Simulation summary

Si (elemental silicon) in No. 12, (001) face, hydrogen-terminated film, 4.7 Å thick
functional: HSE
VBM depth below vacuum: 5.74 eV